Simulation summary

Formula; Case; Functional; Remark; Infrared band strength per cell for out-of-plane polarisation [km/mol]
H–Si(100)(2×1) with one Si–H bond per dimer atom; band of the Hf-O stretch of O bonded to C and Hf (one mode per cell) at the reacting site after the step Si-H* + Hf(MeCp)2Me(OMe) → Si-Hf(MeCp)2(OMe)* + CH4, supercell cross-section 1.2 nm²; r2SCAN+rVV10; "not checked against measurements; the product may have lower forms"; 0.0
α-cristobalite SiO2(101) with 4.9 single silanols per nm²; "band of the O-C stretch of CH3 bonded to O (the lower in wavenumber of 2 such; one mode per cell) at the reacting site after the step Hf-O-H* + Ti(OMe)4 → Hf-O-Ti(OMe)3* + MeOH (earlier: HfCl4 binds at O-H and loses Cl as HCl, then H2O replaces the grafted group's Cl with OH, releasing HCl (three times)), 1.6 nm² cell"; PBEsol; "not checked against measurements; the product may have lower forms"; 27
bare Ru(0001); band of the antisymmetric W-F stretch of F bonded to Ru and W (one mode per cell) at the reacting site before the step WF4* → WF3* + F* (earlier: WF6 dissociates at its bond to F, then the fragment gives F to the face), 1.0 nm² cell; r2SCAN+rVV10; not checked against measurements; 0.0
β-Si₃N₄(10-10) surface terminated with 4.5 NH₂ and 4.5 NH per nm²; band of the scissor of NH2 bonded to Si (4 modes per cell) at the reacting site after the step N-H* + HfCl4 → N-HfCl3* + HCl, supercell cross-section 1.3 nm²; rev-vdW-DF2; "not checked against measurements; the product may have lower forms"; 43